Simulation summary

We ran RPBE on rescaled r²SCAN geometries on a free-standing (010) nanofilm (thickness 1.17 nm) of nickel monosilicide [Pnma] (7 atomic layers, with 3.5 N atoms/nm² adsorbed in an ordered layer on the top face, 300 K, current along [001]) (remark: not checked against measurements) and found that its ballistic conductance per width is 4.32 G₀/nm, its ballistic conductance per cross-sectional area is 0.282 ×10¹⁵ S/m², its ratio to the bulk's ballistic conductance per area is 0.576, its ratio to the bulk's conductivity (at the same constant relaxation time) is 0.296 and its ratio to the clean film's ballistic conductance (along the same crystal direction) is 0.635.

When the reaction Al-O + NH3 → Al-NH2 + H-O of one molecule with one Al-O bond in non-crystalline Zr$_{2}$Al$_{2}$O$_{7}$ (at one 1.85 Å bond picked for a low transition state, with the attacked Al bonded to 5 O, and the leaving O to 1 Al and 3 Zr at angles of 91°, 101° and 110° to the bond) is calculated with rev-vdW-DF2 on r²SCAN+rVV10 geometries (remark: barely checked against measurements; a learned potential made the glass; other bonds change too; probably about 0.2 eV too low, to judge by coupled cluster on molecules; the search is unsure in glasses with a metal; the attacked bond doesn't fully break), the transition-state energy (relative to the free gas and the empty glass) is 1.23 eV and the activation barrier (from the molecule's lowest state beside the bond) is 1.35 eV.

When CH$_{4}$ adsorbed on Cl-terminated Si(100)-(2×1) with one Cl per dimer atom (coverage 0.85 per nm², intact) is calculated with r²SCAN+rVV10, the net Bader charge on the adsorbate is 0.00 e and the vacuum level shift on adsorption is -0.01 eV.

We ran ωB97X-D3(BJ) on the reactant complex of the gas-phase oxidative addition Ir(acac)(cod) + HI → IrH(acac)(cod)I (singlet; acac: acetylacetonate, cod: 1,5-cyclooctadiene) and found that its I-H distance (bond that the reaction breaks) is 1.74 Å, its I-H Mayer bond order (bond that the reaction breaks) is 0.67, its Ir-I distance (bond that the reaction forms) is 3.55 Å, its Ir-I Mayer bond order (bond that the reaction forms) is 0.21, its Ir-H distance (bond that the reaction forms) is 1.84 Å and its Ir-H Mayer bond order (bond that the reaction forms) is 0.30.

When a Ga atom (bonded to 4 O; 3.76 Å from the defect) at interstitial H (charge +1; as a hydroxyl; nearest metals Ga at 2.4 Å, Ga at 2.6 Å, Ga at 2.6 Å, Ga at 3.1 Å and Ga at 3.4 Å) in amorphous Ga$_{2}$O$_{3}$ (a-Ga$_{2}$O$_{3}$) is calculated with HSE06 on r²SCAN geometries (remark: such values missed their lab check; a learned potential made the glass; includes a lasting rearrangement of the glass), the quadrupole coupling C_Q of ⁷¹Ga is 38.5 MHz.

When interstitial H near the interface of amorphous ZrO2 on amorphous Al2O3 (5.8 Å into the amorphous ZrO2 from interface 2, bonded to 1 O at charge +1, bonded to 2 Zr at charge -1) is calculated with HSE (remark: one site in one model; this method missed its lab check; includes rebonding), the mass-weighted displacement ΔQ between the charge states (+1/-1) is 13.1 amu^½ Å.

We ran r²SCAN-D4/SMD//B3LYP-D4 on the aqueous cleavage of the B-N bond of B(OH)2-NHBH2 (a cluster model of boron nitride) by acid hydrolysis with H3O⁺ (3 further explicit waters, etchant at 1 mol/L, associative path) (remark: this method missed its lab check; the change with temperature is unreliable; probably too high, as the hydronium must stay beside the bond) and found that its log10 of the Eyring rate per bond in s⁻¹ (80 °C, 1 mol/L of etchant) is -2.7 and its log10 of the Eyring rate per bond in s⁻¹ (160 °C, 1 mol/L of etchant) is -1.6.

When the reaction Hf(NH2)Cl3* → Hf(NH)Cl3* + H* on Hf/N-terminated HfN(100) is calculated with harmonic transition-state theory on rev-vdW-DF2 (remark: this method missed its lab check on barriers; the program warned about an electronic state), the log10 of the forward rate constant in s⁻¹ (200 °C) is -0.1, the log10 of the forward rate constant in s⁻¹ (300 °C) is 2.2, the log10 of the forward rate constant in s⁻¹ (400 °C) is 3.8 and the log10 of the backward rate constant in s⁻¹ (300 °C, per site at unit coverages) is -1.5.